First-principles data

| compound | system | method | remark | Co 2p3/2 relative binding energy (substrate line set to zero) [eV] | Co 2p3/2 initial-state shift vs. the substrate line [eV] | final-state contribution to the Co 2p3/2 core-level shift relative to the substrate peak [eV] |
|---|---|---|---|---|---|---|
| bare Co(0001) | surface Co atom (bonded to 9 Co, and to C of the adsorbate; level with the adsorbate-free surface's top heavy atom; one of 2 alike) beside the adsorbed product of the step ZnEt2 → ZnEt* + Et*, coverage 1.19 per nm² | r²SCAN ΔSCF on r²SCAN+rVV10 geometries | its lab check passed, but had no case like this; the product may have lower forms; about the mean of a spin-split line | -0.05 | -0.09 | 0.04 |